Simulation summary

When BaFeAs2 [Imm2, No. 44] is calculated with r2SCAN, the crystal density is 5.81 g cm⁻³ and the cohesive energy is 3.87 eV atom⁻¹.
We ran PBE on Ba2ReO5 [Cmcm, No. 63] (spin-unpolarized) and found that its crystal density is 6.41 g cm⁻³, its cohesive energy is 5.73 eV atom⁻¹ and its density of states at the Fermi level is 0.41 per eV per atom.